First-principles data

## Ba-Ca-Sn compound BaCaSn (space group Pnma), (100) surface plane, top layer Ba, then Ca, from the bulk band edges
DFT (r2SCAN) results
VBM depth below vacuum: 2.10 eV

## TiAl3-type Pd₃V(001) slab, top layer a half layer of Pd, then VPd
DFT (r2SCAN) results
local magnetic moment of the topmost V atoms: 1.19 μ_B

## YFe4Ge2 (space group P42/mnm), neutral Ge vacancy, Ge-rich
DFT (r2SCAN) results
E_form: 2.44 eV

## In₂Se₂S (space group I4₁md), V(Se), at the allowed chemical potentials that minimize its formation energy
r2SCAN+rVV10 with HSE06 band edges results
formation energy E_f of the defect with charge +2 for a Fermi level at the top of the valence band: -0.12 eV
formation energy E_f of the defect with charge +1 for a Fermi level at the top of the valence band: 1.02 eV
formation energy E_f of the defect with charge 0 for a Fermi level at the top of the valence band: 1.27 eV
formation energy E_f of the defect with charge -1 for a Fermi level at the top of the valence band: 3.26 eV
formation energy E_f of the defect with charge -2 for a Fermi level at the top of the valence band: 5.34 eV